First-principles data

Formula & Case & Method & Remark & Result \\
\hline
Ga$_{2}$O$_{3}$ in the amorphous phase & Ga atom (bonded to 4 O; 3.95 Å from the defect) at an O vacancy (charge +2; the missing O was bonded to 4 Ga; nearest metals Ga at 2.1 Å, Ga at 2.2 Å, Ga at 2.3 Å, Ga at 2.5 Å and Ga at 3.4 Å) & LAK on r2SCAN geometries & such values missed their lab check; a learned potential made the glass & ⁷¹Ga quadrupole coupling C_Q (eQV_zz/h) 8.7 MHz \\
amorphous In-Ga-Zn oxide (In:Ga:Zn = 1:4:1) & Ga atom (bonded to 4 O at 1.82 to 1.93 Å), defect-free, quenched sample 7 & HSE06 on r2SCAN geometries & such values missed their lab check; a learned potential made the glass & ⁷¹Ga quadrupole coupling C_Q (eQV_zz/h) 23.1 MHz \\
amorphous Ga-Zn mixed oxide with a molar Ga-to-Zn ratio of 1:2 & Ga atom (bonded to 4 O; 2.71 Å from the defect) at interstitial H (charge -1; as a hydroxyl; nearest metals Zn at 2.5 Å, Ga at 2.5 Å, Zn at 2.6 Å, Ga at 2.7 Å and Zn at 2.8 Å) & LAK on r2SCAN geometries & such values missed their lab check; a learned potential made the glass; it may ionize in a larger cell; metals trap two of the electrons, and in HSE06 such forms are almost never as stable as charge +1 & ⁷¹Ga quadrupole coupling C_Q (eQV_zz/h) 9.4 MHz \\
amorphous Ga-Zn mixed oxide with a molar Ga-to-Zn ratio of 1:1 & Ga atom (bonded to 5 O; 2.76 Å from the defect) at interstitial H (charge +1; as a hydroxyl; nearest metals Ga at 2.3 Å, Zn at 2.4 Å, Zn at 2.5 Å, Ga at 2.7 Å and Ga at 2.8 Å) & LAK on r2SCAN geometries & such values missed their lab check; a learned potential made the glass & ⁷¹Ga quadrupole coupling C_Q (eQV_zz/h) -20.0 MHz \\
amorphous Ga-Zn oxide (Ga:Zn = 5:1) & Ga atom (neighbours O at 1.82, 1.84, 1.89 and 1.90 Å; nearest metal Ga at 3.06 Å; 2.35 Å from the defect) at interstitial H (charge +1; as a hydroxyl; nearest metals Ga at 2.4 Å, Ga at 2.5 Å, Ga at 2.7 Å, Ga at 3.1 Å and Ga at 3.4 Å) & LAK on r2SCAN geometries & such values missed their lab check; a learned potential made the glass; includes a lasting rearrangement of the glass & ⁷¹Ga quadrupole coupling C_Q (eQV_zz/h) 16.5 MHz; EFG asymmetry parameter η 0.79 \\
amorphous In-Ga mixed oxide with a molar In-to-Ga ratio of 1:5 & Ga atom (bonded to 4 O; 3.76 Å from the defect) at interstitial H (charge +1; as a hydroxyl; nearest metals Ga at 2.4 Å, Ga at 2.5 Å, Ga at 2.6 Å, In at 2.8 Å and Ga at 2.8 Å) & HSE06 on r2SCAN geometries & such values missed their lab check; a learned potential made the glass & ⁷¹Ga quadrupole coupling C_Q (eQV_zz/h) -21.2 MHz \\
amorphous InGaZnO_x (In/Ga/Zn molar ratio 2/1/2) & Ga atom (bonded to 4 O; 2.88 Å from the defect) at an O vacancy holding two H (charge +2; as one H on metal and a hydroxyl; the missing O was bonded to 2 In and 1 Zn; nearest metals In at 1.8 Å, Zn at 2.5 Å, Zn at 2.7 Å, In at 2.8 Å and Zn at 3.2 Å) & HSE06 on r2SCAN geometries & such values missed their lab check; a learned potential made the glass; the structure isn't a minimum in HSE06; includes a lasting rearrangement of the glass & ⁷¹Ga quadrupole coupling C_Q (eQV_zz/h) -9.5 MHz \\
amorphous Ga-Zn mixed oxide with a molar Ga-to-Zn ratio of 2:1 & Ga atom (bonded to 4 O and 1 H; to 4 O without the defect; 1.76 Å from the defect) at an O vacancy with one H 2.8 Å away (charge -1; as H on metal; the missing O was bonded to 2 Ga and 1 Zn; the metals nearest to the vacant site are Ga at 1.5 Å, Ga at 1.5 Å, Zn at 2.6 Å, Ga at 3.5 Å and Zn at 3.5 Å) & LAK on r2SCAN geometries & such values missed their lab check; a learned potential made the glass; metals trap two of the electrons & ⁷¹Ga quadrupole coupling C_Q (eQV_zz/h) 17.3 MHz \\
amorphous In-Ga-Zn oxide (In:Ga:Zn = 3:2:1) & Ga atom (bonded to 5 O; 3.72 Å from the defect) at interstitial H (charge +1; as a hydroxyl; nearest metals Ga at 2.5 Å, In at 2.6 Å, In at 2.8 Å, In at 3.1 Å and In at 3.3 Å) & DFT (r2SCAN) & such values missed their lab check; a learned potential made the glass & ⁷¹Ga quadrupole coupling C_Q (eQV_zz/h) 18.2 MHz; EFG asymmetry parameter η 0.81 \\
amorphous InGaZnO_x (In/Ga/Zn molar ratio 2/3/1) & Ga atom (bonded to 4 O; 2.53 Å from the defect) at interstitial H (charge -1; as H on metal; nearest metals Ga at 1.5 Å, Ga at 2.5 Å, Ga at 2.7 Å, In at 2.9 Å and In at 3.2 Å) & DFT (r2SCAN) & such values missed their lab check; a learned potential made the glass; usually not the lowest form at this charge & ⁷¹Ga quadrupole coupling C_Q (eQV_zz/h) -22.3 MHz; EFG asymmetry parameter η 0.52 \\
amorphous In-Ga-Zn oxide (In:Ga:Zn = 1:2:1) & Ga atom (bonded to 4 O; 3.49 Å from the defect) at an O vacancy holding two H (charge +2; as one H on metal and a hydroxyl; the missing O was bonded to 2 In, 1 Ga and 1 Zn; nearest metals Zn at 2.0 Å, In at 2.2 Å, In at 2.3 Å, Ga at 2.5 Å and In at 3.4 Å) & DFT (r2SCAN) & such values missed their lab check; a learned potential made the glass & ⁷¹Ga quadrupole coupling C_Q (eQV_zz/h) 5.9 MHz; EFG asymmetry parameter η 0.73 \\
amorphous In-Ga-Zn oxide (In:Ga:Zn = 4:2:3) & Ga atom (bonded to 4 O; 3.92 Å from the defect) at an O vacancy (charge +2; the missing O was bonded to 4 In; nearest metals In at 2.3 Å, In at 2.5 Å, In at 2.6 Å, Zn at 3.2 Å and In at 3.4 Å) & LAK on r2SCAN geometries & such values missed their lab check; a learned potential made the glass & ⁷¹Ga quadrupole coupling C_Q (eQV_zz/h) -13.6 MHz \\
amorphous In-Ga-Zn oxide (In:Ga:Zn = 4:1:1) & Ga atom (with a share of the trapped electrons; neighbours O at 1.86, 1.88 and 2.00 Å; nearest metal Zn at 2.44 Å; 4.07 Å from the defect) at interstitial H (charge -1; as a hydroxyl; nearest metals Zn at 2.4 Å, In at 2.7 Å, In at 3.1 Å, Ga at 3.1 Å and Ga at 3.2 Å) & DFT (r2SCAN) & such values missed their lab check; a learned potential made the glass; it may ionize in a larger cell; metals trap two of the electrons, and in HSE06 such forms are almost never as stable as charge +1; includes a lasting rearrangement of the glass & ⁷¹Ga quadrupole coupling C_Q (eQV_zz/h) 21.6 MHz; EFG asymmetry parameter η 0.34 \\
amorphous In-Ga mixed oxide with a molar In-to-Ga ratio of 1:2 & Ga atom (bonded to 4 O; to 5 O without the defect; 2.58 Å from the defect) at an O vacancy (charge 0; the missing O was bonded to 1 In and 2 Ga; nearest metals Ga at 1.2 Å, In at 2.2 Å, Ga at 2.6 Å, Ga at 2.8 Å and Ga at 3.5 Å) & DFT (r2SCAN) & such values missed their lab check; a learned potential made the glass & ⁷¹Ga quadrupole coupling C_Q (eQV_zz/h) 29.0 MHz; EFG asymmetry parameter η 0.30 \\
amorphous InGaZnO4 (cooled at 3 K/ps) & Ga atom (bonded to 4 O; 3.85 Å from the defect) at an O vacancy (charge +2; the missing O was bonded to 1 In and 1 Ga; nearest metals In at 2.3 Å, Zn at 2.9 Å, Ga at 3.1 Å, In at 3.2 Å and In at 3.3 Å) & DFT (r2SCAN) & such values missed their lab check; a learned potential made the glass; includes a lasting rearrangement of the glass & ⁷¹Ga quadrupole coupling C_Q (eQV_zz/h) -20.7 MHz; EFG asymmetry parameter η 0.24 \\
amorphous In-Ga mixed oxide with a molar In-to-Ga ratio of 2:1 & Ga atom (bonded to 6 O; to 5 O without the defect; 2.58 Å from the defect) at an O vacancy holding two H (charge +2; as one H on metal and a hydroxyl; the missing O was bonded to 2 In and 1 Ga; nearest metals Ga at 1.9 Å, In at 2.2 Å, In at 2.2 Å, In at 3.4 Å and In at 3.7 Å) & DFT (r2SCAN) & such values missed their lab check; a learned potential made the glass & ⁷¹Ga quadrupole coupling C_Q (eQV_zz/h) 24.4 MHz; EFG asymmetry parameter η 0.16 \\